r²SCAN run on m-HfO2, C_O–Ti_Hf complex, q = +2, 3-coordinate O site, point group C1 finished: mean distance from C to 2 O neighbours (for the defect's C) = 1.484 Å, net spin moment = 0 μB
HSE06 at r2SCAN's lattice run on low quartz (SiO2), C_Si–Li_i complex, q = 0, point group C1 finished: mean distance from C to 2 O neighbours (for the defect's C) = 1.339 Å